Simulation summary

We ran r2SCAN+rVV10 on PdSr2Ba in Cmcm, No. 63 and found that its 450 nm reflectance is 44 %, its 550 nm reflectance is 53 %, its 633 nm reflectance is 58 % and its 650 nm reflectance is 58 %. When SrMg2P2O8 in P-3, No. 147 is calculated with r²SCAN, the electron effective mass is 0.52 m_0. We ran r2SCAN+rVV10 on WNb2Se6 in C2/m, No. 12 and found that its ρλ product along the least favorable axis is 135 ×10⁻¹⁶ Ω m². We ran HSE06 on FeMn2S4 in Imma, No. 74 and found that its theoretical bandgap is 0.0 eV. When magnetoplumbite-type Cr9Ga3SrO19 is calculated with r2SCAN+U, the electron DOS effective mass is 3.0 m_0, the NC (300 K) is 1.3e+20 per cm³, the E(next same-spin CB) − E(lowest CB) is 0.00 eV, the hole effective mass is 37 m_0, the mh* (DOS) is 18 m_0 and the Nv at 300 K is 2e+21 per cm³. We ran r2SCAN+rVV10 on GaBeTlBr4 in P2_1/m, No. 11 and found that its distance between the nearest beryllium and bromine atoms is 2.17 angstrom, its distance between the nearest gallium and bromine atoms is 2.97 angstrom and its distance between the nearest thallium and bromine atoms is 3.34 angstrom. We ran r²SCAN on InAg9Mg2 in P4/mmm, No. 123 and found that its 4d-projected electron count per Ag site in the occupied bands is 9.9, its DOS-weighted average of E − EF over occupied Ag 4d states is -5.07 eV, its 5s-projected electron count per In site in the occupied bands is 1.5, its DOS-weighted average of E − EF over occupied In 5s states is -5.85 eV, its 5p-projected electron count per In site in the occupied bands is 2.7 and its DOS-weighted average of E − EF over occupied In 5p states is -3.21 eV. When beta-cupric pyrophosphate in C2/m, No. 12 is calculated with r²SCAN, the Pugh's ratio B/G is 2.09, the speed of longitudinal sound waves is 6.42 km s⁻¹, the shear wave velocity is 3.47 km s⁻¹, the average speed of sound is 3.87 km s⁻¹, the Debye temperature TD is 517 K and the minimal lattice thermal conductivity (k_min) is 1.5 W/(m K).